According to r2SCAN+rVV10, SiH3(NMe2) adsorbed on Si(111), with one Cl on each top Si atom (coverage 0.87 per nm², intact) has a surface deformation energy of 0.00 eV, an adsorbate strain energy (distortion/interaction analysis) of 0.00 eV, an adsorbate-slab interaction energy, excluding deformation energies of -0.34 eV and an adsorption energy contribution from nonlocal vdW correlation of -0.23 eV. According to r2SCAN on r2SCAN+rVV10 geometries, Y substituting for Hf paired with an O vacancy at the 180° domain wall on (010) in polar orthorhombic (Pca2₁) HfO2 (no sign change of the tetragonal order parameter at the wall, polar sheets in register, charge +1 defect at (x, y, z) = (0, 0, 0) and (-0.25, -0.25, -0.25) of the nonpolar parent cell, 3-fold O site, one such defect every 53 Å² of wall) (remark: not checked against measurements; uncorrected for its images' field, which can attract the wall; the defect changes its form as the wall passes) has an abs(ΔE) between the two domains of 0.053 eV. According to HISS, P on Si's site next to a vacancy of O in α-quartz SiO2 (P3221) (net spin 0 μB at charge +3 and 1 μB at charge +2, in a metastable form at charge +3) (remark: the pair isn't bound at some charges; an unsure charge correction; such values missed their lab check) has a reorganisation energy λ for q = +3, starting at the q = +2 equilibrium geometry of 2.58 eV, a Huang–Rhys factor on the q = +3 potential energy surface, starting from the q = +2 structure of 70, an effective phonon energy ħΩ in charge state +3, along the +3/+2 configuration coordinate of 33 meV, a reorganisation energy λ for q = +2, starting at the q = +3 equilibrium geometry of 3.57 eV, a Huang–Rhys factor on the q = +2 potential energy surface, starting from the q = +3 structure of 73 and an effective phonon energy ħΩ in charge state +2, along the +3/+2 configuration coordinate of 46 meV. According to r2SCAN+rVV10, the NH adsorption complex on an isolated two-dimensional MoS2 single layer (0.72 intact molecules per nm²) has a closest bonding distance of adsorbate N to surface S of 1.55 angstrom and a largest adsorption-induced change in N-H bond length of -0.018 angstrom. At the PBE0-D3(BJ)//ωB97X-D3(BJ) level, an intermediate of the gas-phase addition Ta((CH3)3CN)(N(CH3)2)3 + BH3 → TaH(BH2NC(CH3)3)(N(CH3)2)3 (singlet, both breaking and forming bonds present) (remark: not checked against measurements) shows a relative enthalpy at 298 K (vs. separated reactants) of -182.8 kJ/mol. At the r2SCAN with semicore states level, an O atom (bonded to 1 In, 1 Ga and 2 Zn at 1.84 to 2.29 Å) in am-InGaZnO4 (sample 7, generated by quenching, no defect introduced) (remark: such values missed their lab check; a learned potential made the glass) shows a ¹⁷O quadrupole coupling C_Q (eQV_zz/h) of -2.62 MHz. According to HSE06 on r2SCAN+rVV10 geometries, polar o-ZrO2 with 6.25% of the cations replaced by In and 1.56% of the O sites left vacant as compensation (no applied stress, Zr30In2O63 quasirandom supercell (one configuration), homogeneous reversal via polar-spacer layer interchange) (remark: not checked against measurements) has a polarisation switching barrier of 35.5 meV per formula unit. At the HSE06-D3(BJ)//r2SCAN+rVV10 level, the reaction La* + F* + SiCl4(g) → LaCl* + SiFCl3(g) at a top La atom (originally bonded to 9 F) on LaF3(0001) (1.33 nm² cell) (remark: not checked against measurements) shows a reaction energy for uptake of the ligand of -0.73 eV. At the CCSD(T)//ωB97X-D3(BJ) level, gaseous ReF5 (name: rhenium pentafluoride) (remark: not checked against measurements) shows an AIE of 10.40 eV, a vertical electron affinity of 2.19 eV, an EA_adiab of 3.43 eV and a vertical photodetachment energy of the anion of 4.21 eV. At the r2SCAN+rVV10 level, an isolated slab with 6 metal-atom layers built from bulk P21/c HfO2 in the (010) orientation (clean surface, 2×1 supercell) (remark: not checked against measurements; the k-mesh can miss a band edge) shows an IP (average of both sides) of 8.35 eV, an Eea averaged over the two sides of 3.96 eV and a calculated bandgap energy (counting any surface states) of 4.39 eV. According to ωB97M-V/SMD//B3LYP-D4 with 12 explicit outer waters and a learned potential's vibrations, the aqueous conversion of [TaO(C2H4NO2)(OH)2(H2O)] (octahedral, singlet, ligand bound by 1 amine N and 1 carboxyl O) to [Ta(C2H4NO2)(OH)4] (octahedral, singlet, ligand bound by 1 amine N and 1 carboxyl O) (balanced by liquid water; ligand, in any protonation state: glycinate) (remark: not checked against measurements; unsure by about 10 kJ/mol) has a standard free energy change ΔG° at 25 °C of 14.0 kJ/mol. According to r2SCAN+rVV10, the reaction Si-O + H2 → Si-H + H-O of one molecule with one Si-O bond in HfSiO4 in non-crystalline form (for one 1.62 Å Si–O bond chosen for a low-energy transition state, attacked Si bonded to 4 O, leaving O bonded to 1 Si and 2 Hf at 98° and 155° to that bond) (remark: a learned potential made the glass; other bonds change too; the attacked bond doesn't fully break) has a zero-point correction to ETS, with the free gas and the empty glass as reference of 0.12 eV and a ZPE(products) − ZPE(free reactant molecule) − ZPE(empty glass) of 0.28 eV.